First-principles data

Ba2Pd3Ge (space group R-3m) by r2SCAN-L => calculated E_gap 0.0 eV
ThCoCl6 (space group C2/c, #15) by HSE06+D3 => calculated E_gap 4.2 eV
Ag3Fe3Ga2O3F12 (space group R32) by r2SCAN => calculated E_gap 1.2 eV
AgBr (silver monobromide) (space group P63/mmc, #194) by r2SCAN+rVV10 => calculated E_gap 1.2 eV; vs measured: AgBr (Fm-3m): band gap = 2.68 eV
BeMg2B2C3 (space group Amm2, #38) by HSE06 => calculated E_gap 0.0 eV
Ni2V2O7 (space group Fdd2) by r2SCAN+U => calculated E_gap 2.5 eV
Ag2MgSiSe4 (space group I-4) by HSEsol => calculated E_gap 2.1 eV
MgHgZn2S4 (space group I-4) by HSE06 => calculated E_gap 2.6 eV